Computed values

MACE-MPA-0 (machine-learned potential) predicts that FeZn6 (Fm-3m) (+2% biaxial strain parallel to (111)) has an energy relative to the unstrained cell of 6.302 meV/atom and a mean in-plane stress, positive in tension of 3.210 GPa.
PET-OMAD-S (machine-learned potential) gives ordered Sn0.6Ge0.1Si0.3 (R3m) ((0001) biaxial strain, ε∥ = +3%, ε⊥ = 0) an energy relative to the unstrained cell of 17.11 meV/atom and a mean in-plane stress, positive in tension of 2.989 GPa.